DFT results

Q: What does HSE06 give for C20H14BN (P21)?
A: The computed energy band gap is 2.85 eV.

Q: What does HSE06 give for Au3RhMg2 (Pm)?
A: The computed energy band gap is 0.00 eV.